DFT results

When a neutral Sc vacancy in ScAl4N5 (I-4m2) (50-atom cell) is calculated with optPBE-vdW, the total spin moment per cell is 3 μ_B and the maximum site-projected spin moment is 0.417 μ_B.
We ran BEEF-vdW on the Cu_{Ge} defect (next to 1 Al, 3 Mg and 3 Y) in MgYAlGe2 (P3m1) (1 in 12) and found that its density of electronic states g(E) within roughly 0.4 eV on either side of the Fermi level is 0.274 states/eV per atom.
When a neutral Hf-on-Zr antisite (site 2 of 4) in HfZr4Se7Te3 (P3m1) (45-atom cell) is calculated with r2SCAN+D3(BJ), the density of electronic states g(E) within roughly 0.4 eV on either side of the Fermi level is 0.192 states/eV per atom.
When a (100) slab of SrCuPtGe2 (I-4m2) (12.9 Å film) is calculated with HSE06, the calculated VBM–CBM gap is 0.00 eV.
When Ti3In (Pm-3n) is calculated with HSE06, the density of electronic states g(E) within roughly 0.4 eV on either side of the Fermi level is 0.986 states/eV per atom.
We ran HSE06 on a (010) slab of PtNi2Cu3 (Cm) (7.8 Å film) (remark: doubtful: it includes the strain energy of another functional's geometry) and found that its surface formation energy is 0.96 J/m².
When a (10-10) slab of MgScGa (P63/mmc) (4.1 Å film) is calculated with PBEsol, the surface formation energy is 1.61 J/m².
When the W_{Mo} defect in Chevrel-phase Mo6BiSe8 (1 in 12) is calculated with PBEsol, the density of electronic states g(E) within roughly 0.4 eV on either side of the Fermi level is 0.417 states/eV per atom.
We ran SCAN+rVV10 on Ti8C4NO3 (R-3m) and found that its density of electronic states g(E) within roughly 0.4 eV on either side of the Fermi level is 0.369 states/eV per atom.
We ran HSE06 on the V_{P} (q = 0) defect (site 1 of 2) in barium cadmium pyrophosphate (P-1) (44-atom cell) and found that its average nearest-neighbor outward relaxation at the defect site is -0.381 Å and its maximum change in position of a host atom is 1.719 Å.
When HfAu2Al (P63/mmc) is calculated with PBEsol, the density of electronic states g(E) within roughly 0.2 eV on either side of the Fermi level is 0.433 states/eV per atom, the VRH shear modulus G is 55.99 GPa, the VRH-averaged elastic modulus E is 150.2 GPa, the elastic modulus C11 is 229.3 GPa, the elastic modulus C12 is 132.6 GPa and the elastic modulus C13 is 111.2 GPa.
When the Fe_{i} (q = 0) defect in RbAg2FeV2O8 (P-3) (42-atom cell) is calculated with HSE06 (remark: not the ground state; doubtful), the calculated largest spacing between adjacent energy levels near the Fermi level is 0.778 eV.
We ran HSEsol on Au6CuAgSn6 (R3) and found that its calculated VBM–CBM gap is 0.00 eV.
When the Hf_{Ac} defect in Na2AcBiSe4 (P2/m) (1 in 4) is calculated with HSE06 (remark: doubtful: it includes the strain energy of another functional's geometry), the ΔE_sub is 2.43 eV.
When the (10-10) surface of BaNi2Si (R-3m) (11.6 Å film) is calculated with HISS, the density of electronic states g(E) within roughly 0.2 eV on either side of the Fermi level is 0.443 states/eV per atom.
When a (010) slab of ZnBi2F8 (C2/m) (11.0 Å film) is calculated with PBEsol, the surface formation energy is 0.38 J/m².
We ran HSE06 on TaNbO5 (P2/m) and found that its calculated largest spacing between adjacent energy levels near the Fermi level is 3.219 eV and its calculated ε(lowest unoccupied) − ε(highest occupied) is 3.219 eV.
We ran HSE06 on the Ga_{In} defect (site 3 of 4) in ordered In0.5Al0.5P0.875As0.125 (Pm) (1 in 8) and found that its calculated largest spacing between adjacent energy levels near the Fermi level is 1.961 eV and its calculated ε(lowest unoccupied) − ε(highest occupied) is 1.961 eV.
We ran r2SCAN on the S_{i} (q = 0) defect in Mg3Zn4S2Se5 (R3m) (42-atom cell, from the pure elements) and found that its E_f is 1.29 eV.
When the Ir_{Ga} defect (site 1 of 2) in beta-gallium(III) selenide (Cc) (1 in 12) is calculated with DD-PBE0, the calculated largest spacing between adjacent energy levels near the Fermi level is 0.950 eV and the calculated ε(lowest unoccupied) − ε(highest occupied) is 0.950 eV. As measured, undoped Ga2Se3 (β, Cc) has a band gap of 2.04 eV (77 K, indirect, electroabsorption).
We ran rev-vdW-DF2 on the W_{Sn} defect in SnPtSe4 (P-3m1) (1 in 4) and found that its density of electronic states g(E) within roughly 0.4 eV on either side of the Fermi level is 0.336 states/eV per atom.
We ran r2SCAN on a (110) slab of NiBi2 (Pa-3) (6.9 Å film) and found that its mean nearest-neighbour distance is 2.715 Å, its slab thickness d between the centres of the outermost atoms is 4.786 Å and its minimum atomic pair distance r_min is 2.594 Å.
When the V_{Ga} (q = 0) defect (site 5 of 5) in Ga5N4As (R3m) (30-atom cell, from the pure elements) is calculated with r2SCAN (remark: doubtful), the E_f is 3.82 eV.
We ran rev-vdW-DF2 on a sheet of GeSb2SeTe3 (Pm) (1 layer) (remark: doubtful) and found that its EA is 5.21 eV.
We ran r2SCAN on Hf2Ti7MnNb2N12 (Imma) (far pair) (remark: doubtful) and found that its density of electronic states g(E) within roughly 0.4 eV on either side of the Fermi level is 0.383 states/eV per atom, its total spin moment per cell is 8.408 μ_B and its maximum site-projected spin moment is 3.937 μ_B.
We ran PET-OMat-S (machine-learned potential) on ordered Cd0.8Zn0.2Se0.6S0.4 (C2) and found that its VRH shear modulus G is 18.62 GPa, its VRH-averaged elastic modulus E is 49.66 GPa, its maximum zone-centre vibrational frequency of the computational cell is 273.5 cm⁻¹, its excess enthalpy over a mechanical mixture of I-4 Cd4ZnS5 and I-4 Cd4ZnSe5 is 3.680 meV atom⁻¹, its polycrystalline Poisson's ratio ν (Hill average) is 0.333 and its longitudinal sound velocity vl (polycrystalline) is 3.849 km s⁻¹.
When the Ga_{Mg} defect in MgNi2O4 (I41/amd) (1 in 4) is calculated with r2SCAN+rVV10, the total spin moment per cell is 9 μ_B and the maximum site-projected spin moment is 1.076 μ_B.
When AlGaS3 (Cc) is calculated with vdW-DF-cx (remark: doubtful: it includes the strain energy of another functional's geometry), the excess enthalpy over a mechanical mixture of I41md Ga2S3 and I41md Al2S3 is 2.772 meV atom⁻¹.
We ran r2SCAN+SOC on La2Ir3RhGe4 (P-4m2) and found that its density of electronic states g(E) within roughly 0.4 eV on either side of the Fermi level is 0.498 states/eV per atom.
We ran HSE12 on a (010) slab of yttrium zirconate (C2/m) (9.4 Å film) and found that its calculated Eg (direct) is 5.668 eV.
When the Sc_{Ti} defect in ordered Hf0.75Ti0.25Al2 (R3m) (1 in 4) is calculated with r2SCAN+D3(BJ)+SOC, the density of electronic states g(E) within roughly 0.4 eV on either side of the Fermi level is 0.350 states/eV per atom.
When a (110) slab of SrHN (I4mm) (10.6 Å film) is calculated with HSE12, the VBM depth below vacuum is 3.10 eV.